Simulation summary

| Compound | Space group | Theory | Principal component of the electric field gradient at the hafnium site [×10²¹ V/m²] | EFG asymmetry parameter η at the Hf site | Absolute value of the nuclear quadrupole coupling constant of hafnium [MHz] | Highest-frequency Hf NQR line [MHz] | Principal component of the electric field gradient at the niobium site [×10²¹ V/m²] | EFG asymmetry parameter η at the Nb site |
|---|---|---|---|---|---|---|---|---|
| HfNbNi₂Si₄ | P4mm | r2SCAN | -4.53 | 0.00 | 369 | 79.0 | -4.04 | 0.00 |